First-principles data

CaSn2Se3 (space group Immm), +1.5% shear strain between [001] and [010] / SG4 (remark: doubtful) / average electronic part of the relative permittivity: 18.39 / directionally averaged long-wavelength refractive index: 4.289
trigonal W₂Ti₂S₇Se (space group P3m1, No. 156), (0001) plane strained biaxially by +1.5% / r2SCAN+D3(BJ) / minimum optical phonon frequency ω_min at the Γ point (imaginary modes negative): 14.81 1/cm